Relaxed structures from a DFT study of W substituting for Al at the Σ11 (113)[1-10] symmetric tilt grain boundary in L12 Al3Sc

They can include metastable forms and reference structures, such as a clean host or a free molecule. Learned potentials proposed many of the starting structures, and made any amorphous part.

A periodic cell (Al131Sc44W), relaxed in r2SCAN with the first 24 atoms held:
176
Lattice="11.5587 0 0 -2.8897 9.5839 0 0 0 27.6791" pbc="T T T"
Al 4.335 4.705 0
Al 10.114 4.705 0
Sc 1.445 4.833 0
Sc 7.224 4.833 0
Al 0.033 9.565 0
Al 2.856 9.565 0
Al 5.812 9.565 0
Al 8.636 9.565 0
Al -0.01 2.573 1.354
Al 2.9 2.573 1.354
Al 5.769 2.573 1.354
Al 8.679 2.573 1.354
Al 1.445 7.404 1.386
Al 7.224 7.404 1.386
Sc -1.445 7.397 1.471
Sc 4.335 7.397 1.471
Sc -1.445 7.397 26.208
Sc 4.335 7.397 26.208
Al -0.01 2.573 26.325
Al 2.9 2.573 26.325
Al 5.769 2.573 26.325
Al 8.679 2.573 26.325
Al 1.445 7.404 26.293
Al 7.224 7.404 26.293
Sc 4.335 0.412 2.615
Sc 10.114 0.413 2.616
Al 1.446 0.466 2.557
Al 7.225 0.466 2.558
Al 0.01 5.19 2.552
Al 2.883 5.19 2.552
Al 5.789 5.189 2.552
Al 8.662 5.19 2.551
Sc 1.446 3.047 3.833
Al 4.336 3.048 3.808
Sc 7.226 3.048 3.831
Al 10.116 3.048 3.81
Al 0.004 7.846 3.852
Al 2.888 7.846 3.852
Al 5.782 7.845 3.852
Al 8.668 7.846 3.852
Sc -1.443 5.661 5.034
Al 1.446 5.667 5.05
Sc 4.337 5.659 5.037
Al 7.228 5.665 5.048
Al 0.005 0.876 5.07
Al 2.888 0.877 5.069
Al 5.784 0.876 5.068
Al 8.666 0.876 5.07
Al 0.001 3.493 6.305
Al 2.893 3.491 6.299
Al 5.781 3.491 6.298
Al 8.672 3.493 6.305
Al -1.443 8.274 6.313
Sc 1.446 8.282 6.306
Al 4.337 8.277 6.312
Sc 7.227 8.279 6.303
Sc 1.451 1.313 7.541
Al 4.336 1.314 7.533
Sc 7.223 1.313 7.541
Al 10.117 1.313 7.53
Al -0.003 6.097 7.532
Al 2.893 6.095 7.531
Al 5.781 6.092 7.529
Al 8.676 6.095 7.53
Al 1.452 3.924 8.793
Sc 4.336 3.929 8.78
Al 7.221 3.923 8.79
Sc 10.117 3.929 8.804
Al 0.004 8.712 8.773
Al 2.887 8.716 8.77
Al 5.788 8.712 8.766
Al 8.669 8.708 8.77
Al 0 1.732 9.988
Al 8.676 1.736 9.987
Al 2.884 1.758 10.011
Al 5.788 1.761 10.008
Al -1.443 6.531 10.033
Sc 1.449 6.54 9.994
Al 4.337 6.537 10.008
Sc 7.224 6.532 9.993
Sc -1.448 9.16 11.219
Sc 4.341 9.168 11.207
Al 0.03 4.384 11.279
Al 8.646 4.384 11.28
Al 1.455 9.109 11.295
Al 7.217 9.089 11.298
Al 2.948 4.418 11.362
Al 5.722 4.42 11.363
Sc 4.338 2.182 12.414
Sc 10.117 2.173 12.37
Al 1.44 2.157 12.452
Al 7.239 2.15 12.457
Al 2.974 6.926 12.499
Al 5.7 6.926 12.5
Al 0.01 7.002 12.486
Al 8.662 6.997 12.488
Sc 1.448 4.743 13.838
Sc 7.222 4.739 13.839
Al -1.444 4.868 13.837
W 4.335 4.858 13.838
Al 2.94 9.545 13.839
Al -2.865 9.572 13.84
Al -0.052 9.565 13.838
Al 5.752 9.551 13.837
Al 1.43 2.155 15.221
Al 7.229 2.151 15.221
Al 2.974 6.926 15.179
Al 5.698 6.926 15.176
Al 0.005 7.001 15.19
Al 8.659 6.997 15.189
Sc 4.33 2.182 15.263
Sc 10.106 2.173 15.307
Al 2.943 4.419 16.314
Al 5.719 4.42 16.313
Al 0.027 4.383 16.397
Al 8.64 4.385 16.398
Al 1.451 9.108 16.381
Al 7.213 9.088 16.377
Sc -1.452 9.16 16.457
Sc 4.337 9.169 16.471
Al -1.447 6.531 17.644
Al -0.006 1.733 17.687
Al 8.671 1.734 17.692
Al 2.879 1.757 17.666
Al 5.782 1.761 17.669
Sc 1.445 6.539 17.683
Al 4.333 6.538 17.669
Sc 7.22 6.531 17.684
Al 1.447 3.923 18.885
Sc 4.331 3.929 18.896
Al 7.217 3.923 18.886
Sc 10.113 3.928 18.874
Al -0.002 8.712 18.904
Al 2.882 8.716 18.907
Al 5.783 8.71 18.912
Al 8.664 8.707 18.907
Sc 1.447 1.313 20.136
Al 4.332 1.315 20.145
Sc 7.218 1.314 20.137
Al 10.113 1.313 20.148
Al -0.008 6.097 20.145
Al 2.888 6.094 20.147
Al 5.777 6.092 20.148
Al 8.671 6.094 20.148
Al -0.003 3.493 21.372
Al 2.888 3.492 21.379
Al 5.776 3.491 21.38
Al 8.669 3.493 21.373
Al -1.448 8.274 21.364
Sc 1.441 8.281 21.372
Al 4.332 8.276 21.366
Sc 7.223 8.279 21.375
Al 0.002 0.876 22.608
Al 2.885 0.877 22.61
Al 5.781 0.876 22.61
Al 8.664 0.877 22.609
Sc -1.447 5.661 22.644
Al 1.442 5.667 22.629
Sc 4.332 5.66 22.642
Al 7.224 5.664 22.63
Sc 1.443 3.048 23.846
Sc 7.224 3.048 23.847
Al 0.001 7.847 23.826
Al 2.886 7.845 23.827
Al 5.779 7.846 23.826
Al 8.667 7.846 23.826
Al 4.333 3.047 23.87
Al 10.113 3.048 23.869
Sc 4.334 0.412 25.063
Sc 10.114 0.412 25.062
Al 1.445 0.467 25.123
Al 7.223 0.466 25.121
Al 0.007 5.189 25.126
Al 2.878 5.192 25.126
Al 5.787 5.188 25.128
Al 8.659 5.19 25.127

A periodic cell (Al131Sc44W), relaxed in r2SCAN with the first 24 atoms held:
176
Lattice="11.5587 0 0 -2.8897 9.5839 0 0 0 27.6791" pbc="T T T"
Al 4.335 4.705 0
Al 10.114 4.705 0
Sc 1.445 4.833 0
Sc 7.224 4.833 0
Al 0.033 9.565 0
Al 2.856 9.565 0
Al 5.812 9.565 0
Al 8.636 9.565 0
Al -0.01 2.573 1.354
Al 2.9 2.573 1.354
Al 5.769 2.573 1.354
Al 8.679 2.573 1.354
Al 1.445 7.404 1.386
Al 7.224 7.404 1.386
Sc -1.445 7.397 1.471
Sc 4.335 7.397 1.471
Sc -1.445 7.397 26.208
Sc 4.335 7.397 26.208
Al -0.01 2.573 26.325
Al 2.9 2.573 26.325
Al 5.769 2.573 26.325
Al 8.679 2.573 26.325
Al 1.445 7.404 26.293
Al 7.224 7.404 26.293
Sc 4.332 0.414 2.615
Sc 10.115 0.413 2.614
Al 1.445 0.466 2.564
Al 7.223 0.469 2.561
Al 0.009 5.193 2.558
Al 2.881 5.193 2.551
Al 5.788 5.192 2.552
Al 8.661 5.193 2.558
Sc 1.448 3.055 3.839
Al 4.335 3.054 3.81
Sc 7.222 3.055 3.84
Al 10.115 3.05 3.812
Al 0.002 7.848 3.853
Al 2.886 7.847 3.854
Al 5.784 7.845 3.853
Al 8.667 7.848 3.852
Sc -1.443 5.664 5.046
Sc 4.334 5.667 5.036
Al 0.005 0.875 5.067
Al 2.887 0.877 5.071
Al 5.78 0.877 5.07
Al 8.666 0.876 5.069
Al 1.45 5.67 5.062
Al 7.22 5.671 5.06
Al -0.005 3.485 6.306
Al 2.89 3.509 6.314
Al 5.779 3.514 6.312
Al 8.676 3.49 6.303
Al -1.444 8.275 6.313
Sc 1.447 8.28 6.307
Al 4.335 8.281 6.307
Sc 7.223 8.28 6.306
Sc 1.446 1.305 7.537
Al 4.338 1.304 7.53
Sc 7.223 1.314 7.529
Al 10.11 1.304 7.529
Al 0.011 6.09 7.532
Al 8.655 6.089 7.531
Al 2.958 6.134 7.626
Al 5.712 6.134 7.626
Al 1.437 3.911 8.79
Sc 4.334 3.905 8.8
Al 7.231 3.913 8.791
Sc 10.113 3.922 8.799
Al 2.95 8.636 8.795
Al 5.717 8.637 8.793
Al 0.014 8.718 8.771
Al 8.654 8.718 8.772
Al 0.002 1.739 9.987
Al 5.779 1.734 9.988
Al 8.677 1.724 9.975
Al 2.878 1.75 10.001
Al -1.446 6.533 10.037
Sc 1.414 6.534 10.01
Sc 7.251 6.535 10.011
W 4.333 6.541 10.078
Sc -1.445 9.173 11.227
Sc 4.336 9.198 11.244
Al 0.017 4.383 11.292
Al 2.926 4.445 11.273
Al 5.741 4.449 11.274
Al 8.651 4.386 11.293
Al 1.436 9.122 11.291
Al 7.233 9.126 11.286
Al 1.447 2.188 12.441
Sc 4.335 2.172 12.383
Al 7.223 2.2 12.444
Sc 10.115 2.188 12.371
Al 2.911 6.973 12.422
Al 5.756 6.978 12.421
Al 0.012 7.009 12.501
Al 8.655 7.011 12.499
Al 0.038 0.013 13.844
Al 2.845 0.008 13.845
Al 5.806 0.001 13.834
Al 8.642 0.008 13.831
Al -1.446 4.867 13.849
Sc 1.435 4.739 13.852
Sc 7.231 4.746 13.853
Al 4.332 4.846 13.864
Al 1.441 2.166 15.213
Al 7.218 2.166 15.213
Al -0.016 7.003 15.195
Al 2.9 7 15.155
Al 5.763 7.001 15.154
Al 8.684 7.005 15.194
Sc 4.331 2.161 15.319
Sc 10.107 2.18 15.311
Al 0.008 4.384 16.393
Al 2.888 4.384 16.39
Al 5.777 4.384 16.39
Al 8.657 4.386 16.393
Al 1.442 9.105 16.394
Al 7.222 9.11 16.386
Sc 4.331 9.162 16.449
Sc -1.447 9.167 16.463
Al 4.333 6.526 17.635
Al -0.003 1.733 17.692
Al 2.884 1.734 17.694
Al 5.782 1.734 17.691
Al 8.664 1.732 17.691
Al -1.447 6.529 17.651
Sc 1.446 6.528 17.666
Sc 7.219 6.53 17.664
Al 1.442 3.916 18.892
Sc 4.332 3.921 18.882
Al 7.222 3.916 18.89
Sc 10.112 3.92 18.876
Al 0.001 8.701 18.909
Al 2.886 8.701 18.902
Al 5.779 8.702 18.902
Al 8.663 8.703 18.907
Sc 1.444 1.3 20.144
Sc 7.222 1.3 20.142
Al -0.004 6.087 20.143
Al 2.89 6.087 20.142
Al 5.775 6.087 20.14
Al 8.669 6.088 20.143
Al 4.333 1.308 20.154
Al 10.112 1.308 20.15
Al -0.003 3.488 21.374
Al 2.889 3.487 21.375
Al 5.777 3.488 21.374
Al 8.669 3.488 21.373
Al -1.447 8.265 21.363
Sc 1.444 8.273 21.372
Al 4.333 8.265 21.364
Sc 7.221 8.274 21.371
Al 0.002 0.871 22.61
Al 2.886 0.872 22.61
Al 5.782 0.87 22.609
Al 8.665 0.87 22.608
Sc -1.446 5.656 22.639
Al 1.443 5.661 22.627
Sc 4.333 5.656 22.64
Al 7.224 5.662 22.627
Sc 1.444 3.045 23.844
Sc 7.224 3.045 23.843
Al 0.002 7.841 23.826
Al 2.887 7.841 23.826
Al 5.782 7.841 23.826
Al 8.665 7.84 23.826
Al 4.333 3.046 23.869
Al 10.114 3.046 23.868
Sc 4.335 0.41 25.063
Sc 10.113 0.411 25.064
Al 1.445 0.467 25.125
Al 7.224 0.465 25.122
Al 0.009 5.188 25.125
Al 2.88 5.188 25.126
Al 5.787 5.188 25.126
Al 8.66 5.19 25.126

A periodic cell (Al131Sc44W), relaxed in r2SCAN with the first 24 atoms held:
176
Lattice="11.5587 0 0 -2.8897 9.5839 0 0 0 27.6791" pbc="T T T"
Al 4.335 4.705 0
Al 10.114 4.705 0
Sc 1.445 4.833 0
Sc 7.224 4.833 0
Al 0.033 9.565 0
Al 2.856 9.565 0
Al 5.812 9.565 0
Al 8.636 9.565 0
Al -0.01 2.573 1.354
Al 2.9 2.573 1.354
Al 5.769 2.573 1.354
Al 8.679 2.573 1.354
Al 1.445 7.404 1.386
Al 7.224 7.404 1.386
Sc -1.445 7.397 1.471
Sc 4.335 7.397 1.471
Sc -1.445 7.397 26.208
Sc 4.335 7.397 26.208
Al -0.01 2.573 26.325
Al 2.9 2.573 26.325
Al 5.769 2.573 26.325
Al 8.679 2.573 26.325
Al 1.445 7.404 26.293
Al 7.224 7.404 26.293
Sc 4.334 0.409 2.615
Sc 10.113 0.41 2.614
Al 1.444 0.462 2.562
Al 7.225 0.463 2.56
Al 0.008 5.187 2.555
Al 2.883 5.188 2.554
Al 5.788 5.188 2.554
Al 8.661 5.189 2.554
Sc 1.445 3.043 3.836
Al 4.336 3.043 3.811
Sc 7.224 3.045 3.833
Al 10.113 3.044 3.814
Al 0.002 7.841 3.855
Al 2.886 7.84 3.856
Al 5.783 7.84 3.854
Al 8.666 7.842 3.855
Sc -1.446 5.655 5.044
Sc 4.336 5.652 5.04
Al 0.003 0.871 5.071
Al 2.885 0.868 5.072
Al 5.781 0.87 5.072
Al 8.667 0.87 5.071
Al 1.445 5.659 5.054
Al 7.224 5.659 5.055
Al -0.001 3.482 6.309
Al 2.89 3.48 6.308
Al 5.781 3.483 6.304
Al 8.668 3.485 6.304
Al -1.445 8.267 6.318
Sc 1.442 8.273 6.312
Al 4.335 8.262 6.316
Sc 7.226 8.275 6.311
Sc 1.444 1.3 7.548
Al 4.327 1.303 7.537
Sc 7.225 1.297 7.541
Al 10.12 1.305 7.537
Al -0.003 6.082 7.54
Al 2.892 6.079 7.537
Al 5.777 6.08 7.534
Al 8.669 6.085 7.538
Al 1.445 3.907 8.788
Sc 4.33 3.905 8.797
Al 7.222 3.908 8.787
Sc 10.116 3.909 8.799
Al 0.008 8.713 8.785
Al 2.891 8.688 8.769
Al 5.775 8.689 8.769
Al 8.663 8.712 8.785
Al 5.765 1.72 9.986
Al 8.679 1.725 9.989
Al -1.44 6.504 10.034
Sc 1.446 6.511 10.002
Al 4.327 6.501 10.032
Sc 7.22 6.521 10.003
Al 0.07 1.766 10.085
Al 2.818 1.765 10.082
Sc -1.442 9.13 11.239
Sc 4.331 9.145 11.216
Al 0.085 4.274 11.316
Al 2.808 4.274 11.321
Al 5.771 4.38 11.278
Al 8.67 4.384 11.275
Al 1.458 9.078 11.282
Al 7.211 9.091 11.284
Sc 4.356 2.155 12.378
Al 7.223 2.173 12.424
Sc 10.089 2.174 12.38
Al -0.001 6.972 12.484
Al 2.906 6.957 12.473
Al 5.762 6.986 12.477
Al 8.665 6.998 12.49
W 1.443 2.103 12.585
Al 0.02 0.022 13.806
Al 2.865 0.022 13.807
Sc 7.224 4.749 13.83
Al -1.451 4.898 13.846
Al 4.338 4.888 13.835
Al 2.929 9.576 13.843
Al 5.738 9.578 13.842
Sc 1.443 4.745 13.881
Al 7.223 2.175 15.198
Al -0.008 7.036 15.185
Al 2.891 7.023 15.189
Al 5.772 7.014 15.182
Al 8.676 7.025 15.179
Al 1.442 2.234 15.259
Sc 4.306 2.211 15.283
Sc 10.138 2.209 15.288
Al 0.007 4.415 16.421
Al 2.88 4.419 16.417
Al 5.793 4.4 16.386
Al 8.655 4.397 16.392
Al 1.437 9.146 16.38
Al 7.228 9.14 16.373
Sc -1.449 9.176 16.477
Sc 4.334 9.18 16.458
Al 4.335 6.549 17.645
Al 0.001 1.764 17.681
Al 2.888 1.76 17.681
Al 5.775 1.757 17.671
Al 8.67 1.757 17.672
Al -1.447 6.551 17.652
Sc 1.442 6.567 17.675
Sc 7.226 6.556 17.666
Al 1.444 3.94 18.895
Sc 4.338 3.941 18.883
Al 7.224 3.934 18.881
Sc 10.108 3.94 18.886
Al 0 8.727 18.905
Al 2.886 8.725 18.905
Al 5.781 8.722 18.904
Al 8.666 8.724 18.904
Sc 1.445 1.32 20.135
Al 4.335 1.326 20.15
Sc 7.224 1.319 20.131
Al -0.002 6.106 20.146
Al 2.892 6.108 20.146
Al 5.777 6.107 20.141
Al 8.668 6.105 20.142
Al 10.113 1.325 20.151
Al -0.002 3.5 21.373
Al 2.89 3.501 21.371
Al 5.779 3.5 21.371
Al 8.668 3.5 21.373
Al -1.446 8.282 21.367
Sc 1.443 8.29 21.37
Al 4.334 8.281 21.361
Sc 7.224 8.288 21.368
Al 0.002 0.88 22.609
Al 2.886 0.881 22.609
Al 5.783 0.881 22.607
Al 8.666 0.881 22.607
Sc -1.446 5.665 22.639
Al 1.444 5.674 22.628
Sc 4.335 5.665 22.637
Al 7.224 5.673 22.627
Sc 1.445 3.051 23.841
Sc 7.224 3.052 23.841
Al 0.001 7.849 23.825
Al 2.888 7.848 23.825
Al 5.781 7.849 23.824
Al 8.667 7.848 23.825
Al 4.335 3.052 23.869
Al 10.112 3.052 23.869
Sc 4.335 0.413 25.062
Sc 10.114 0.413 25.062
Al 1.445 0.467 25.121
Al 7.224 0.469 25.12
Al 0.007 5.19 25.125
Al 2.881 5.192 25.125
Al 5.788 5.192 25.124
Al 8.66 5.192 25.126

A periodic cell (Al131Sc44W), relaxed in r2SCAN with the first 24 atoms held:
176
Lattice="11.5587 0 0 -2.8897 9.5839 0 0 0 27.6791" pbc="T T T"
Al 4.335 4.705 0
Al 10.114 4.705 0
Sc 1.445 4.833 0
Sc 7.224 4.833 0
Al 0.033 9.565 0
Al 2.856 9.565 0
Al 5.812 9.565 0
Al 8.636 9.565 0
Al -0.01 2.573 1.354
Al 2.9 2.573 1.354
Al 5.769 2.573 1.354
Al 8.679 2.573 1.354
Al 1.445 7.404 1.386
Al 7.224 7.404 1.386
Sc -1.445 7.397 1.471
Sc 4.335 7.397 1.471
Sc -1.445 7.397 26.208
Sc 4.335 7.397 26.208
Al -0.01 2.573 26.325
Al 2.9 2.573 26.325
Al 5.769 2.573 26.325
Al 8.679 2.573 26.325
Al 1.445 7.404 26.293
Al 7.224 7.404 26.293
Sc 4.334 0.414 2.614
Sc 10.114 0.413 2.616
Al 1.446 0.466 2.559
Al 7.224 0.466 2.562
Al 0.008 5.192 2.558
Al 2.883 5.191 2.558
Al 5.789 5.192 2.557
Al 8.661 5.193 2.557
Sc 1.446 3.05 3.836
Al 4.335 3.052 3.816
Sc 7.225 3.051 3.838
Al 10.115 3.053 3.812
Al 0.003 7.849 3.856
Al 2.888 7.849 3.856
Al 5.783 7.849 3.854
Al 8.666 7.849 3.854
Sc -1.447 5.669 5.048
Sc 4.339 5.67 5.048
Al 0.004 0.878 5.072
Al 2.89 0.879 5.069
Al 5.78 0.881 5.07
Al 8.667 0.879 5.073
Al 1.446 5.67 5.053
Al 7.225 5.673 5.054
Al -0.002 3.495 6.306
Al 2.894 3.495 6.304
Al 5.779 3.497 6.307
Al 8.671 3.497 6.309
Al -1.449 8.281 6.323
Sc 1.446 8.286 6.314
Al 4.341 8.28 6.325
Sc 7.225 8.289 6.312
Sc 1.445 1.311 7.533
Al 4.335 1.319 7.526
Sc 7.227 1.31 7.535
Al 10.115 1.326 7.525
Al 0.003 6.096 7.534
Al 2.888 6.091 7.537
Al 5.779 6.111 7.549
Al 8.672 6.117 7.547
Al 1.442 3.912 8.79
Sc 4.336 3.929 8.802
Al 7.23 3.913 8.795
Sc 10.113 3.938 8.795
Al -0.01 8.711 8.774
Al 2.9 8.713 8.775
Al 5.85 8.758 8.864
Al 8.603 8.758 8.864
Al -0.061 1.671 10.014
Al 2.877 1.748 9.983
Al 5.796 1.748 9.981
Al 8.734 1.669 10.013
Al -1.438 6.531 10.038
Sc 1.444 6.529 10.001
Al 4.33 6.531 10.041
Sc 7.227 6.531 10.014
Sc -1.42 9.17 11.237
Sc 4.312 9.173 11.234
Al 0.019 4.376 11.27
Al 2.888 4.396 11.285
Al 5.774 4.412 11.305
Al 8.662 4.391 11.29
Al 1.446 9.114 11.273
W 7.223 9.144 11.346
Al 1.47 2.198 12.433
Sc 4.339 2.187 12.367
Al 7.211 2.195 12.437
Sc 10.12 2.215 12.421
Al -0.015 6.997 12.485
Al 2.907 6.996 12.487
Al 5.816 7.048 12.474
Al 8.634 7.049 12.475
Al 2.849 0.02 13.832
Al 5.816 0.019 13.835
Sc 1.443 4.752 13.833
Al -1.451 4.901 13.839
Al 4.339 4.886 13.834
Al 5.787 9.571 13.793
Al 8.662 9.572 13.793
Sc 7.226 4.722 13.853
Al 1.43 2.169 15.195
Al 7.226 2.163 15.201
Al -0.004 6.998 15.19
Al 2.894 6.997 15.191
Al 5.767 6.974 15.195
Al 8.675 6.977 15.198
Sc 4.327 2.18 15.31
Sc 10.107 2.191 15.338
Al 0.009 4.387 16.393
Al 2.875 4.384 16.389
Al 5.784 4.382 16.388
Al 8.661 4.389 16.396
Al 1.443 9.107 16.388
Al 7.221 9.11 16.379
Sc -1.456 9.165 16.428
Sc 4.342 9.165 16.432
Al -1.444 6.534 17.645
Al 4.331 6.529 17.641
Al 0.003 1.733 17.689
Al 2.882 1.73 17.686
Al 5.779 1.727 17.687
Al 8.663 1.728 17.693
Sc 1.443 6.527 17.676
Sc 7.223 6.526 17.683
Al 1.443 3.913 18.885
Sc 4.334 3.918 18.872
Al 7.222 3.913 18.89
Sc 10.111 3.92 18.875
Al -0.001 8.704 18.896
Al 2.886 8.705 18.896
Al 5.779 8.704 18.9
Al 8.667 8.705 18.9
Sc 1.444 1.3 20.141
Al 4.333 1.307 20.143
Sc 7.223 1.299 20.141
Al 10.113 1.308 20.15
Al -0.003 6.087 20.141
Al 2.889 6.085 20.141
Al 5.777 6.085 20.141
Al 8.668 6.088 20.142
Al -0.002 3.486 21.371
Al 2.89 3.486 21.371
Al 5.777 3.486 21.371
Al 8.669 3.486 21.373
Al -1.446 8.266 21.36
Sc 1.444 8.273 21.367
Al 4.333 8.265 21.361
Sc 7.223 8.273 21.367
Al 0.002 0.869 22.608
Al 2.887 0.869 22.606
Al 5.782 0.869 22.606
Al 8.667 0.87 22.608
Sc -1.446 5.655 22.634
Al 1.444 5.661 22.627
Sc 4.333 5.655 22.634
Al 7.224 5.661 22.628
Sc 1.445 3.044 23.841
Sc 7.224 3.044 23.843
Al 0.002 7.84 23.824
Al 2.887 7.839 23.824
Al 5.782 7.84 23.824
Al 8.666 7.839 23.825
Al 4.334 3.046 23.867
Al 10.113 3.046 23.867
Sc 4.334 0.41 25.06
Sc 10.114 0.41 25.061
Al 1.445 0.464 25.12
Al 7.225 0.464 25.12
Al 0.008 5.188 25.122
Al 2.88 5.189 25.124
Al 5.787 5.188 25.123
Al 8.66 5.189 25.123

A periodic cell (Al131Sc44W), relaxed in r2SCAN with the first 24 atoms held:
176
Lattice="11.5587 0 0 -2.8897 9.5839 0 0 0 27.6791" pbc="T T T"
Al 4.335 4.705 0
Al 10.114 4.705 0
Sc 1.445 4.833 0
Sc 7.224 4.833 0
Al 0.033 9.565 0
Al 2.856 9.565 0
Al 5.812 9.565 0
Al 8.636 9.565 0
Al -0.01 2.573 1.354
Al 2.9 2.573 1.354
Al 5.769 2.573 1.354
Al 8.679 2.573 1.354
Al 1.445 7.404 1.386
Al 7.224 7.404 1.386
Sc -1.445 7.397 1.471
Sc 4.335 7.397 1.471
Sc -1.445 7.397 26.208
Sc 4.335 7.397 26.208
Al -0.01 2.573 26.325
Al 2.9 2.573 26.325
Al 5.769 2.573 26.325
Al 8.679 2.573 26.325
Al 1.445 7.404 26.293
Al 7.224 7.404 26.293
Sc 4.328 0.411 2.615
Sc 10.109 0.412 2.616
Al 1.44 0.464 2.561
Al 7.219 0.466 2.558
Al 0.005 5.19 2.554
Al 2.879 5.191 2.556
Al 5.783 5.19 2.558
Al 8.658 5.191 2.555
Sc 1.44 3.049 3.838
Al 4.33 3.05 3.812
Sc 7.221 3.047 3.833
Al 10.109 3.049 3.811
Al -0.003 7.843 3.852
Al 2.882 7.845 3.852
Al 5.777 7.842 3.853
Al 8.659 7.844 3.855
Sc -1.452 5.66 5.04
Al 1.437 5.669 5.048
Sc 4.327 5.661 5.048
Al -0.007 0.873 5.07
Al 2.878 0.875 5.071
Al 5.772 0.878 5.064
Al 8.657 0.874 5.07
Al 7.217 5.665 5.056
Al -0.013 3.491 6.308
Al 2.882 3.491 6.307
Al 5.768 3.492 6.303
Al 8.658 3.493 6.305
Al -1.456 8.272 6.316
Sc 1.434 8.279 6.303
Al 4.323 8.278 6.308
Sc 7.212 8.278 6.314
Sc 1.429 1.309 7.54
Al 4.321 1.317 7.517
Sc 7.207 1.307 7.532
Al 10.095 1.314 7.533
Al -0.018 6.095 7.53
Al 2.89 6.098 7.54
Al 5.764 6.093 7.546
Al 8.657 6.091 7.536
Al 1.435 3.916 8.803
Sc 4.318 3.923 8.799
Al 7.208 3.92 8.79
Sc 10.099 3.931 8.802
Al -0.014 8.727 8.78
Al 2.869 8.722 8.752
Al 5.755 8.698 8.78
Al 8.643 8.713 8.78
Al -0.033 1.736 9.986
Al 2.866 1.742 9.99
Al 5.747 1.736 9.988
Al 8.648 1.739 9.987
Al -1.463 6.543 10.042
Sc 1.423 6.546 9.967
Sc 7.208 6.533 10.015
Al 4.279 6.536 10.124
Sc -1.489 9.185 11.22
Sc 4.296 9.172 11.227
Al -0.01 4.4 11.283
Al 5.775 4.38 11.281
Al 8.64 4.393 11.287
Al 2.888 4.479 11.338
Al 1.432 9.083 11.319
Al 7.188 9.101 11.31
Al 1.427 2.197 12.43
Sc 4.303 2.193 12.358
Sc 10.09 2.187 12.376
Al 7.186 2.17 12.465
Al 0.026 7.005 12.471
W 2.79 7.009 12.502
Al 5.616 6.982 12.491
Al 8.662 7.009 12.496
Al 4.29 4.952 13.743
Al 0.027 0.024 13.845
Al 2.842 0.013 13.817
Al 8.634 0.015 13.846
Sc 7.222 4.753 13.836
Al -1.448 4.893 13.835
Al 2.873 9.506 13.8
Sc 1.44 4.743 13.863
Al 2.905 7.014 15.142
Al 1.46 2.168 15.215
Al 7.239 2.174 15.208
Al 0.023 7.013 15.179
Al 5.815 7.032 15.182
Al 8.689 7.011 15.197
Sc 4.356 2.192 15.277
Sc 10.131 2.206 15.315
Al 0.024 4.4 16.399
Al 2.9 4.389 16.398
Al 5.783 4.412 16.375
Al 8.665 4.402 16.39
Al 1.47 9.127 16.402
Al 7.244 9.129 16.409
Sc -1.42 9.17 16.445
Sc 4.35 9.183 16.466
Al -1.432 6.542 17.646
Al 4.346 6.539 17.61
Al 0.021 1.743 17.688
Al 2.908 1.743 17.676
Al 5.792 1.749 17.684
Al 8.681 1.747 17.689
Sc 1.46 6.54 17.675
Sc 7.237 6.54 17.683
Al 1.461 3.924 18.89
Sc 4.349 3.932 18.88
Al 7.234 3.923 18.889
Sc 10.128 3.929 18.876
Al 0.018 8.713 18.903
Al 2.899 8.715 18.906
Al 5.792 8.71 18.907
Al 8.681 8.715 18.903
Sc 1.459 1.309 20.14
Al 4.348 1.315 20.147
Sc 7.238 1.309 20.142
Al 0.011 6.094 20.144
Al 2.903 6.097 20.142
Al 5.789 6.094 20.145
Al 8.686 6.096 20.145
Al 10.129 1.315 20.15
Al 0.007 3.492 21.373
Al 2.901 3.492 21.372
Al 5.788 3.492 21.373
Al 8.68 3.493 21.373
Al -1.435 8.274 21.366
Sc 1.454 8.28 21.372
Al 4.343 8.274 21.365
Sc 7.234 8.279 21.37
Al 0.011 0.874 22.608
Al 2.895 0.876 22.608
Al 5.79 0.874 22.609
Al 8.675 0.875 22.609
Sc -1.437 5.661 22.637
Al 1.453 5.665 22.627
Sc 4.341 5.659 22.637
Al 7.231 5.665 22.627
Sc 1.45 3.047 23.843
Sc 7.229 3.047 23.844
Al 0.007 7.844 23.826
Al 2.893 7.844 23.826
Al 5.787 7.844 23.826
Al 8.672 7.843 23.826
Al 4.34 3.048 23.868
Al 10.119 3.049 23.868
Sc 4.339 0.412 25.063
Sc 10.118 0.411 25.062
Al 1.448 0.465 25.121
Al 7.228 0.465 25.12
Al 0.011 5.189 25.124
Al 2.884 5.191 25.124
Al 5.79 5.189 25.124
Al 8.663 5.19 25.124
